Computed values

r2SCAN run on Pb3HfZr2O9 in Cmmm (remark: doubtful) finished: electron effective mass m* = 0.29 mₑ
PET-OMat-S+D3(BJ) (machine-learned potential) run on AlBNP in P-6m2, +1% uniaxial strain along [11-20] finished: volume per atom = 14.2 A^3/atom
PBE run on cubic BaZrO3 in Pm-3m, +1% uniaxial strain along [111] (remark: doubtful) finished: static dielectric constant κ = 69.6; vs experiment: unstrained BaZrO3 (Pm-3m): static permittivity = 40 (ceramic, at 7 GHz)
PBEsol run on Zn2PI in R3m, at 1 GPa finished: a-axis length = 4.009 angstrom, cell length c = 20.97 angstrom, theoretical density = 4.927 g/cc, mean nearest-neighbour (NN) spacing = 2.383 angstrom, d_min(Zn–first shell) = 2.240 angstrom, maximum first-shell Zn–neighbour separation r_max = 2.316 angstrom
PBE run on HfMoCN in P3m1 finished: a-axis length = 3.000 angstrom, cell length c = 5.780 angstrom, theoretical density = 11.08 g/cc, mean nearest-neighbour (NN) spacing = 2.218 angstrom
r2SCAN run on Sc2InAlN4 in R3m, R3m order with 30% unlike pairs (remark: doubtful: it includes the strain energy of another functional's geometry) finished: relative energy taking the R-3m atomic ordering with 40% unlike-species pairs as zero = -4.952 meV atom⁻¹
PBE+U run on LiV2F7 in C2/c finished: max. atomic spin moment m_s = 1.910 μB
r2SCAN run on KScZr2O6 in P4/mmm finished: formation energy per atom = -3.12 eV/atom
r²SCAN+rVV10 run on AlN, freestanding sheet, +1.6% biaxial strain in its plane finished: minimum optical phonon frequency ω_min at the Γ point (imaginary modes negative) = 450.4 1/cm
PBE run on CrMoO6 in P21/m finished: electron effective mass m* = 1.76 mₑ
PBE run on KFeTe2 in C2/c, -1.5% biaxial strain in the (010) plane finished: maximum first-shell Fe–neighbour separation r_max = 2.548 angstrom, ε_⊥ (normal to the (010) plane) = 1.109 %
PBEsol run on ordered MoS0.5Se1.5, freestanding sheet, -3% uniaxial strain along a shortest lattice vector finished: a-axis length = 3.137 angstrom, b = 5.632 angstrom, mean nearest-neighbour (NN) spacing = 2.443 angstrom, height difference Δz between the highest and lowest atoms = 3.405 angstrom, d_min(S–first shell) = 2.379 angstrom, maximum first-shell S–neighbour separation r_max = 2.396 angstrom